Q: What does r2SCAN with semicore states give for a Zn atom (bonded to 4 O at 1.95 to 2.11 Å) in amorphous Ga-Zn oxide (Ga:Zn = 1:1) (defect-free, quenched sample 2) (remark: such values missed their lab check; a learned potential made the glass)?
A: The quadrupole coupling C_Q of ⁶⁷Zn is -23.9 MHz.

Task: estimate the DFT-r2SCAN result for the Mn_La defect in A-lanthana (net spin 2 μB at charge +4 and 1 μB at charge +3) (remark: the spin is unsure; may be a broken-symmetry spin state; one charge would lose its carrier to a band; the host itself traps this carrier about as well; this method missed its lab check).
Answer: transition level above valence band (+4/+3) -0.25 eV and transition level below conduction band (+4/+3) 4.48 eV